Calculations on FeZn3 (No. 139) with PET-OMat-S (machine-learned potential) yield an atomic volume of 13.4 Å³/atom.
With DFT (PBEsol), we obtain for Ba3SrO4 (No. 38) (remark: doubtful: two programs disagree under PBEsol) an atomic volume of 25.3 Å³/atom.
Calculations on Ta4CoSi (No. 124) with DFT (r2SCAN) yield an atomic volume of 15.8 Å³/atom.
Calculations on Pb4SnS5 (No. 87) with hybrid DFT (HSE06) yield an atomic volume of 26.2 Å³/atom.